Computed values

Task: estimate the RPBE-D3//r2SCAN+rVV10 result for Sn(NMe2)4 adsorbed on chlorinated rutile TiO2(110), with 2.6 terminal Cl and 2.6 bridging Cl per nm² (coverage 0.87 per nm², intact) (remark: not checked against measurements; the gap nearly closes, so it's sensitive to the cell and method; depends on the slab's thickness; a bond of the surface opens).
Answer: ΔE_ads (negative means binding) -1.28 eV